Calculated properties

Calculations on a Ga dangling bond (backed by two As and one O) with Si in place of the Ga near the interface of Al2O3 on Ga-terminated GaAs(001) (0.5 Å into the GaAs from interface 2, the lower cation-terminated (001) face of GaAs against Al2O3) with TASK (remark: one site in one model; a metastable level in HSE06; includes a wider rearrangement of the stack; the same calculation in HSE06 missed its lab check) yield a trap energy ET − EV for the -1/-2 transition, with respect to the GaAs valence band of 1.27 eV.

With HISS, we obtain for a Ga vacancy near the interface of a HfO2 layer on a GaAs(110) substrate (3.3 Å into the GaAs from interface 2, the lower (110) face of GaAs against HfO2, at a site bonded to 4 As) (remark: one site in one model; the same calculation in HSE06 missed its lab check) a trap energy ET − EV for the -2/-3 transition, with respect to the GaAs valence band of 0.86 eV.